{"formula": "heavily Mn-doped In₂O₃ (Ia-3) with 3.12% substitution on the In sublattice (9.5×10²⁰ cm⁻³)", "case": "dopants: neutral and periodic, site neighbors: 6 O, lattice: undoped r2SCAN, site symmetry: 2, SOC: off", "xc": "TASK on r2SCAN geometries", "remark": "not checked against measurements; another form is close in energy, and other methods may prefer it", "calculated centroid of the lowest majority-spin Mn-d-derived gap state relative to E_VBM [eV]": 0.96, "calculated bottom of the lowest majority-spin Mn d level in the gap (above the valence band edge) [eV]": 0.94, "calculated top of the lowest majority-spin Mn-d gap state relative to the VBM [eV]": 0.97, "occupancy of the lowest-energy majority-spin Mn d level within the gap [%]": 100, "share on Mn of the lowest majority-spin Mn d level in the gap [%]": 46}